aqueous cleavage of the Si-H bond of Si(AsH2)(SiH3)(OH)-H (a cluster model of silicon with arsenic) by water, associative pathway in pure water, 3 extra explicit H2O by r2SCAN-D4/SMD//B3LYP-D4 (remark: this method missed its lab check; the change with temperature is unreliable) => log10 of the Eyring rate per bond in s⁻¹ (80 °C, in pure water) -0.8, log10 of the Eyring rate per bond in s⁻¹ (160 °C, in pure water) -0.1